Computed values

r²SCAN gives Fe6MnGe6 (P6/mmm) a shear modulus of 73 GPa and a Young's modulus of 182 GPa.